Computed values

DFT-r2SCAN predicts that a Ni2In3 contact to β-Ga2O3 (100) has a γ_int of 1.45 J m-2.